First-principles data

Measurements on SiO2 (amorphous) find an electron mass of 0.5 m_e (film, tunnelling effective mass, thermally grown thin oxide, Fowler-Nordheim tunnelling).
Q: What does r2SCAN+D4 give for beta-quartz silica (biaxially strained by -2% in the (11-20) plane)?
A: The conduction-band effective mass is 0.53 m₀.